Calculated properties

HSE06-D3(BJ) on r2SCAN+rVV10 geometries predicts that a bilayer of GaSe-type Ga2SeTe (Se-Ga-Ga-Te from the bottom) on SnSe2 sliding from AbC AbbA to AbC BccB stacking (anion positions in capital letters, lowest plane first, strained to remove the lattice mismatch) (remark: not checked against measurements) has a change in the electrostatic potential step (top vacuum minus bottom vacuum) of 6.8 mV and a half the magnitude of the change in 2D out-of-plane polarization on switching of 0.030 pC/m. r2SCAN on HSE06 geometries gives the Sn(La) defect in A-La2O3 (charge 0, spin 1/2, about C3v symmetry, nucleus: La with 7 O at 2.40 to 2.74 Å, 5.63 Å from the atom with the most spin, mean of 3 alike) (remark: this charge is never the stable one) a Voronoi spin population of the atom of 0.002 electrons. r2SCAN predicts that Mg on B's site in h-BN [P63/mmc] (net spin 2 μB at charge +1 and 1 μB at charge 0) (remark: it has rearranged away from the named sites; the carrier changes its orbital on the way; such barriers missed their lab check, and real ones can be far lower) has a nonradiative hole capture barrier in the Marcus approximation, charge state 0 before capture of 0.00 eV. rev-vdW-DF2 predicts that Al(CH3CH(CH2)CH3)3 adsorbed on Al/Sc-terminated Al3Sc(111) precovered with 5.4 I per nm² (in-plane cell area 2.03 nm²) has a Bader charge on the adsorbate (net) of -0.09 e, an adsorption-induced work function shift Δφ of 0.30 eV and an ω_max of the adsorbate (harmonic) of 3004 cm^-1. HSE06-D3(BJ)//r2SCAN+rVV10 predicts that the reaction O-GaEt2* + N2H4 → O-GaEt(NHNH2)* + C2H6 (co-reactant's ligand exchange; following O-H* + GaEt3 → O-GaEt2* + C2H6; the grafted Ga is bonded to one O and one OH of the surface) on α-cristobalite SiO2(101) with 4.9 single silanols per nm² (1.63 nm² cell) has a computed energy gap of the unreacted thin slab including surface states of 5.45 eV, a vacuum-aligned highest occupied eigenvalue of the initial slab of -6.72 eV, a lowest unoccupied orbital energy of the unreacted slab on the vacuum scale of -1.28 eV, a computed post-reaction bandgap of the thin slab with surface states included and any volatile product desorbed of 5.03 eV, an ε_HOMO of the product slab relative to the vacuum level after removal of any volatile product of -6.18 eV and an E_LUMO of the reacted slab vs. vacuum (any gas-phase product removed) of -1.15 eV. r2SCAN gives the N(As)–Te(As) pair in zinc blende GaAs (charge +1, Cs symmetry, local vibrational mode: the highest of 3, mainly a stretch of Ga-N) an ω_harm of 483 cm^-1, a harmonic vibrational frequency (64-site supercell, single k-point) of 490 cm^-1 and a harmonic wavenumber after ¹⁴N → ¹⁵N isotopic substitution at the defect N atom of 468 cm^-1. rev-vdW-DF2 on r2SCAN+rVV10 geometries predicts that one H2 molecule in amorphous Y2O3 (at one cell's lowest site, centred 2.44 Å from the nearest atom of the undisturbed glass, closest contact H to O 2.27 Å) (remark: not checked against measurements; a learned potential made the glass; for the intact gas, which may also react with the glass) has a solution energy (relative to the free gas, negative if bound) of 0.05 eV. r2SCAN gives the Nb(Ga) defect in CuAu-I GaAlAs2 (ordered alloy) (remark: the spin is unsure) a no. of unpaired e⁻ (charge +2) of 0.0, a no. of unpaired e⁻ (charge +1) of 1, a no. of unpaired e⁻ (charge 0) of 2, a Nb site-projected magnetic moment inside the PAW augmentation sphere, defect charge +1 of 0.73 Bohr magnetons and a Nb site-projected magnetic moment inside the PAW augmentation sphere, defect charge 0 of 1.35 Bohr magnetons. transition-state theory on PBEsol with r2SCAN+rVV10's prefactor gives Pt_1 on Nb(100) (remark: the same calculation in r2SCAN+rVV10 missed its lab check on barriers; the prefactor is assumed, and may be tenfold off) a per-path rate constant for adatom exchange with a surface atom at 25 °C of 4.5e-09 s⁻¹, a per-path rate constant for adatom exchange with a surface atom at 100 °C of 6.3e-05 s⁻¹, a per-path rate constant for adatom exchange with a surface atom at 250 °C of 3.4 s⁻¹ and a per-path rate constant for adatom exchange with a surface atom at 400 °C of 1400 s⁻¹. HSE06 predicts that As_Ge at a Ge dangling-bond site backed by three Ge atoms near the Ge(001)/GeO2 interface (distance from interface 2 into the Ge: 1.4 Å) (remark: one site in one model; shallow levels aren't counted) has a defect charge stable across the Ge bandgap of 0.00 e. r2SCAN+rVV10 gives a 5-atom Nb cluster on the bare TaC(100) surface (lowest-energy structure found, unreacted with the surface) (remark: this method missed its lab check; the program warned about an electronic state) an energy to remove one atom from the cluster as an isolated adatom of 1.14 eV. HSE06 predicts that a regular Si-Si bond near the interface of SiO2 on relaxed Si0.25Ge0.75(001) (0.7 Å into the Si0.25Ge0.75 from interface 2, total charge 0, reaction: Si-Si + H2O → Si-OH + H-Si) (remark: one path at one site in one model; the bonds that change differ from those named; not checked against measurements) has an energy at the top of the minimum-energy path relative to the unreacted neutral site and isolated H2O of 2.12 eV and a final-state energy, EFS, with the bare neutral site and H2O in the gas phase as the energy zero of 0.58 eV. HSE06 gives the Se(Si)–Zn(Si) pair in diamond cubic Si [#227] (charge +1, spin 1/2, about Cs symmetry, nucleus: Si with 4 Si at 2.35 to 2.36 Å, 3.8 Å from the atom with the most spin, mean of 2 alike, the lower in isotropic coupling's size of 2 such) (remark: probably depends on the cell's size; the isotropic part lacks core polarization) a ²⁹Si isotropic hyperfine coupling constant of -3.57 MHz and an anisotropic HF interaction constant b for ²⁹Si (defined by A∥ = a + 2b) of -2.46 MHz. DD-PBE0 + transition-state theory with r2SCAN prefactors predicts that H_i in a-In-W-O (In:W = 5:1) (sample mean) (remark: a learned potential made the glass; the activation energy is too high, to judge by measurements on In-Ga-Zn oxides) has a log D (base 10, D in cm²/s) for the +1 charge state at 100 °C of -19.0, a log D (base 10, D in cm²/s) for the +1 charge state at 200 °C of -15.2, a log D (base 10, D in cm²/s) for the +1 charge state at 300 °C of -12.8 and a log D (base 10, D in cm²/s) for the +1 charge state at 400 °C of -11.1. LC-ωPBE predicts that a Ge dangling bond (backed by two Si and one Ge) near the interface of SiO2 on relaxed Si0.75Ge0.25(001) (0.9 Å into the Si0.75Ge0.25 from interface 1, total charge 0, reaction: Ge• + H2 → Ge-H + H) (remark: one path at one site in one model; an end point may not be fully relaxed; the same calculation in HSE06 missed its lab check) has a reaction energy at infinite separation of reactants and products of 1.12 eV. LAK on r2SCAN geometries gives a Ga atom (bonded to 5 O; 3.62 Å from the defect) at interstitial H (charge -1; as H on metal; nearest metals Ga at 1.6 Å, In at 2.5 Å, In at 2.8 Å, In at 3.0 Å and Ga at 3.2 Å) in amorphous oxide of In and Ga in the atomic ratio 2:1 (remark: such values missed their lab check; a learned potential made the glass; usually not the lowest form at this charge; the sign means little, as η is near 1) a ⁷¹Ga quadrupole coupling C_Q (eQV_zz/h) of -14.7 MHz. binary-encounter-Bethe (BEB) theory on G0W0 levels//ωB97X-D3(BJ) predicts that gaseous RhCp(PH3) (name: (cyclopentadienyl)(phosphine)rhodium) (remark: not checked against measurements; a ground state's spin is unsure) has a k_ion (Maxwellian electrons, kBT = 2 eV) of 2.2e-15 m³/s, a k_ion (Maxwellian electrons, kBT = 3 eV) of 1.1e-14 m³/s, a k_ion (Maxwellian electrons, kBT = 5 eV) of 5.2e-14 m³/s and a k_ion (Maxwellian electrons, kBT = 10 eV) of 2.2e-13 m³/s. transition-state theory on PBEsol with r2SCAN+rVV10's prefactor gives a single W adatom at a B step (with a triangular microfacet) of Mg(0001) (remark: the same calculation in r2SCAN+rVV10 missed its lab check on barriers; the adatom is metastable, as it's lower once it enters or rearranges the surface; functionals disagree on its spin; the prefactor is assumed, and may be tenfold off) an edge-diffusion jump rate per path along the base of the step at 25 °C of 2.4e+10 s⁻¹ and an edge-diffusion jump rate per path along the base of the step at 100 °C of 5.2e+10 s⁻¹. r2SCAN ΔSCF on r2SCAN+rVV10 geometries gives an O atom (bonded to H and C) of intact adsorbed CF3COOH on adsorbate-free Ge(100) with buckled Ge-Ge dimers in a p(2×2) arrangement (θ = 0.78 nm⁻²) an O 1s BE (vs. E_vac of the adsorbate-free surface, one-point calibration to experiment) of 537.44 eV. HSE06 predicts that an As vacancy with added O near the interface of Al2O3 on As-terminated In0.5Ga0.5As(001) (1.1 Å into the In0.5Ga0.5As from interface 1, the upper As-terminated (001) face of In0.5Ga0.5As against Al2O3) (remark: one site in one model) has a net spin magnetic moment in charge state -1 of 0.00 Bohr magnetons, a d(O–Al), shortest bond of the O atom, q = -1 of 1.714 Å and an atomic charge of O in the intrinsic atomic orbital basis, charge state -1 of -0.86 e. r2SCAN+rVV10 gives a free-standing (001) slab of tetragonal (P42/nmc) HfO2 with 6 cation layers (reference cell for hkl: 3.6 × 3.6 × 5.2 Å, adsorbate loading per face: 2 HF per 25 Å²) (remark: not checked against measurements; the bare film is only metastable; it may have no barrier to the lower form; sensitive to the arrangement of H; only metastable) an ionization energy shift with respect to the bare film (referenced to the bulk band edge, average of both faces) of -0.40 eV. PBEsol on HSE06 geometries gives Ta on Zr's site in monoclinic ZrO2 [P21/c] (charge 0, spin 1/2, about C1 symmetry, nucleus: Zr with 7 O at 2.06 to 2.27 Å, 3.47 Å from the atom with the most spin) (remark: not checked against measurements) a quadrupolar coupling constant of ⁹¹Zr of -24.8 MHz. HSE06 predicts that a near-interface C_Si defect in SiO2/4H-SiC(11-20) (2.1 Å from interface 2 in a-SiO2, coordinated by 4 O) (remark: one site in one model; this method missed its lab check) has a thermodynamic transition level ε(+1/0) relative to the 4H-SiC valence band maximum of 1.07 eV, a depth of the +1/0 charge transition level below the conduction band edge of 4H-SiC of 2.07 eV, a (+1/0) charge transition level above the VBM of amorphous SiO2 of 3.22 eV and a thermodynamic transition level (+1/0), energy below the conduction band minimum of amorphous SiO2 of 4.25 eV. HSE06 (partly with r2SCAN force constants) + T-matrix predicts that the B(Ga) defect in ZnInGaO4 [#160] (chemically ordered cell, net defect charge +2, B relaxes away from the substitutional site) (remark: not checked against measurements; the defect's scattering is probably a little low; a charged defect's resonance can depend on the cell's size; the real, disordered material conducts heat much less well) has a first (lowest) phonon-scattering resonance frequency, from phase shifts, whether sharp or broad of 2.5 THz.